DFT results

* TiWPt2Si4 (space group P4/mmm), neutral Ti-on-Pt antisite defect (TiPt) (next to 2 Pt, 8 Si and 4 W), 32-atom cell, μi = μi(pure element): hybrid DFT (HSE06) (remark: doubtful: it includes the strain energy of another functional's geometry) defect formation energy 1.23 eV
* Sr5CaZn6 (space group Cmmm): PET-MAD-S 1.6 (machine-learned potential) volume per atom 28.4 Å³/atom
* Ba2ZnO3 (space group C2/c): vdW-DF2 (remark: doubtful: it includes the strain energy of another functional's geometry) formation enthalpy -2.54 eV/atom
* LaNiGeN (space group P4/nmm), (100) surface plane, film thickness 3.8 Å: EV93 electron work function 2.53 eV
* Y3FeAg (space group P2_1/m), (010) surface plane, film thickness 5.7 Å: DFT (r2SCAN) specific surface energy 1.07 J/m2
* delafossite CuInO2 (space group R-3m), Ru-for-Cu substitution (RuCu), 1 out of 7: PBEsol+SOC calculated energy gap between occupied and unoccupied states 0.000 eV
* CdZnO2 (space group Cmc2_1), (010) surface plane, film thickness 12.6 Å: r²SCAN+D3(BJ) ionization potential (IP) 5.54 eV
* MnInSn (space group P4/mbm): PBEsol+DMFT largest paramagnetic-state d-shell local moment at long times 2.434 μ_B, largest instantaneous d-shell magnetic moment 2.913 μ_B
* Mg3Ir2Ag, (110) surface slab, ca. 11 Å thick, in the ordered crystal's own setting: hybrid DFT (HSE06) calculated Eg 0.00 eV
* Ti6AuGa5 (space group Immm), (001) surface plane, film thickness 11.8 Å: DFT (r2SCAN) mean nearest-neighbor separation 2.755 Å, slab thickness between the outermost nuclei 10.11 Å, shortest interatomic distance 2.732 Å
* stannite-type Cu2CdSiTe4, Hg-for-Cu substitution (HgCu), 1 out of 8: DFT (r2SCAN) a-axis length 6.218 Å, unit-cell edge length c 11.95 Å, average distance from the dopant site to its 4 nearest neighbors 2.826 Å, relative change in mean atomic volume 3.082 %
* La5Rh2Bi (space group Fmmm): hybrid DFT (HSE06) calculated energy gap between occupied and unoccupied states 0.000 eV
* YSc2In3N6 (space group Pmmm): hybrid DFT (HSE06) calculated largest energy gap near the Fermi level 1.181 eV, calculated energy gap between occupied and unoccupied states 1.181 eV
* Zr4VC2N3 (space group Imm2), neutral Zr-site vacancy (v_Zr) (site 3 of 4), 30-atom cell, μi = μi(pure element): DFT (r2SCAN) defect formation energy 4.00 eV
* ScBi2SbSe6, As-for-Se substitution (AsSe) (site 2 of 6) in a sheet, 1 out of 24: DFT (r2SCAN) a-axis length 4.021 Å, lattice parameter b 7.093 Å, vertical height h between the lowest and highest atoms 6.816 Å, average distance from the dopant site to its 6 nearest neighbors 2.929 Å, relative change in area per atom -0.525 %
* ScVO3 (space group R-3), (11-20) surface plane, film thickness 5.1 Å: DFT (PBEsol) density of states N(E) averaged over approximately EF ± 0.2 eV 0.394 states/eV per atom, spin polarization around the Fermi energy 79.51 %, maximum local spin moment 1.693 μ_B